Calculations on a Ga-on-Zn antisite defect paired with a Zn vacancy in InGaZnO₄ (P2/m) (Ga and Zn ordered in rows, charge 0, spin 1/2, about Cs symmetry, nucleus: Zn with 4 O at 1.96 to 2.02 Å, 4.38 Å from the atom with the most spin) with DD-PBE0 on HSE06 geometries (remark: this charge is never the stable one) yield an eQV_zz/h (⁶⁷Zn) of 6.20 MHz and an atomic spin population (Voronoi partitioning) of 0.002 electrons.

With DD-PBE0 on HSE06 geometries, we obtain for a Ga dopant on a Zn site paired with a Zn vacancy in ZnO (charge 0, spin 1/2, about C1 symmetry, nucleus: Zn with 4 O at 1.94 to 2.00 Å, 2.0 Å from the atom with the most spin) an eQV_zz/h (⁶⁷Zn) of 16.3 MHz and an atomic spin population (Voronoi partitioning) of 0.006 electrons.